Calculated properties

tetragonal ordered CdS0.75Te0.25 [P-4m2, No. 115] was studied in HISS, where its calculated largest energy gap near the Fermi level equals 1.732 eV and its calculated HOMO-LUMO gap equals 1.732 eV.